crystal, symmetry, system, theory, result
CaCl6Li2Mg, "C2/c, No. 15", temperature: 300, DFT-r2SCAN, share of the heat-carrying phonons' scattering that is by four-phonon collisions at 300 K by the Boltzmann equation in r2SCAN 17 %; free path beyond which half of the heat is carried at 300 K by the Boltzmann equation in r2SCAN 16.2 nm
BrLaN2Th, "C2/m, No. 12", -, r2SCAN+rVV10, share of the heat-carrying phonons' scattering that is by four-phonon collisions at 300 K by the Boltzmann equation in r2SCAN 8 %; lattice thermal conductivity in its best direction at 300 K by the Boltzmann equation in r2SCAN 10.87 W/(m K)
Cs3GaS3, C2/m, temperature: 300, DFT-r2SCAN, share of the heat-carrying phonons' scattering that is by four-phonon collisions at 300 K by the Boltzmann equation in r2SCAN 12 %; free path beyond which half of the heat is carried at 300 K by the Boltzmann equation in r2SCAN 15.8 nm
CrO6Y2, "C2/c, No. 15", temperature: 300, DFT-r2SCAN, share of the heat-carrying phonons' scattering that is by four-phonon collisions at 300 K by the Boltzmann equation in r2SCAN 24 %; free path beyond which half of the heat is carried at 300 K by the Boltzmann equation in r2SCAN 3.6 nm
K2UO4, Pbam, temperature: 300, DFT-r2SCAN, share of the heat-carrying phonons' scattering that is by four-phonon collisions at 300 K by the Boltzmann equation in r2SCAN 10 %; free path beyond which half of the heat is carried at 300 K by the Boltzmann equation in r2SCAN 17.2 nm
calcium titanium trioxide, "R3c, No. 161", temperature: 300, DFT-r2SCAN, share of the heat-carrying phonons' scattering that is by four-phonon collisions at 300 K by the Boltzmann equation in r2SCAN 11 %; free path beyond which half of the heat is carried at 300 K by the Boltzmann equation in r2SCAN 13.1 nm
AgHf2Na3O6, "C2/m, No. 12", temperature: 300, DFT-r2SCAN, share of the heat-carrying phonons' scattering that is by four-phonon collisions at 300 K by the Boltzmann equation in r2SCAN 25 %; free path beyond which half of the heat is carried at 300 K by the Boltzmann equation in r2SCAN 9.2 nm
CuGe2InP4, "I-4, No. 82", temperature: 300, DFT-r2SCAN, share of the heat-carrying phonons' scattering that is by four-phonon collisions at 300 K by the Boltzmann equation in r2SCAN 9 %; free path beyond which half of the heat is carried at 300 K by the Boltzmann equation in r2SCAN 282.1 nm
HgNa2O4Ti, "P2/c, No. 13", temperature: 300, DFT-r2SCAN, share of the heat-carrying phonons' scattering that is by four-phonon collisions at 300 K by the Boltzmann equation in r2SCAN 7 %; free path beyond which half of the heat is carried at 300 K by the Boltzmann equation in r2SCAN 19.6 nm
aluminum orthotantalate, "I41md, No. 109", "temperature: 300, grain: 20", DFT-r2SCAN, share of the heat-carrying phonons' scattering that is by four-phonon collisions at 300 K by the Boltzmann equation in r2SCAN 5 %; free path beyond which half of the heat is carried at 300 K by the Boltzmann equation in r2SCAN 39.8 nm
LaOPZn, "R-3m, No. 166", temperature: 300, DFT-r2SCAN, share of the heat-carrying phonons' scattering that is by four-phonon collisions at 300 K by the Boltzmann equation in r2SCAN 6 %; free path beyond which half of the heat is carried at 300 K by the Boltzmann equation in r2SCAN 75.8 nm
B2NaO6Ta, "R-3, No. 148", temperature: 300, DFT-r2SCAN, share of the heat-carrying phonons' scattering that is by four-phonon collisions at 300 K by the Boltzmann equation in r2SCAN 10 %; free path beyond which half of the heat is carried at 300 K by the Boltzmann equation in r2SCAN 26.5 nm